## monoclinic Cu₃In₂GaSe₆ (C2)
the study of doping limits (r2SCAN, against HSE06's band edges) results
n-type doping limit below the conduction-band bottom: -0.01 eV
p-type doping limit above the valence-band top: -0.18 eV

## orthorhombic Ba₂Ni₃N₂(010) (Aea2)
DFT-r2SCAN results
work function: 2.19 eV

## CaAg6Ga2 (P4/mmm), (102) surface
DFT-r2SCAN results
surface energy: 0.96 J/m²

## tetragonal SrLa₄Sn₁₅C (P4/mmm), spin-restricted
DFT-r2SCAN results
density: 7.18 g/cm³
cohesive energy: 3.90 eV/atom
states at Fermi level: 0.393 per eV per atom

## cubic In₃GaSb₄ (P4̄3m)
DFT-HSE06 results
volume: 33.5 Å³ per atom

## tetragonal Sc₃In₂Ga (P4/mmm)
DFT-r2SCAN results
shear modulus: 40 GPa
Young's modulus: 102 GPa

## rhombohedral La₂MgNi₉(101̄1) (R3m)
DFT-r2SCAN results
surface energy: 1.57 J/m²

## Ca2Ge (Fm-3m)
the study of doping limits (r2SCAN+rVV10, against HSE06's band edges) results
p-type doping limit above the valence-band top: 0.36 eV
n-type doping limit below the conduction-band bottom: -1.07 eV

## defect chalcopyrite ZnGa2Se4 (I-4), Mg on Ga's site
the study of a defect (r2SCAN+rVV10, against HSE06's band edges, with one trapped carrier's self-interaction removed) results
defect's formation energy in mid-gap, under the growth that favours it: 0.36 eV

## orthorhombic Sr₃CaS₄ (Cmmm)
DFT-r2SCAN results
shear modulus: 37 GPa
Young's modulus: 90 GPa

## stannite CuZn2GaSe4 (I-42m), neutral Se vacancy, Se-rich
DFT-r2SCAN results
formation energy: 3.28 eV

## triclinic Mo₄(P₄O₁₃)(PO₄)(P₂O₇) (P1̄)
r2SCAN+U results
net magnetic moment: 0.00 μB per atom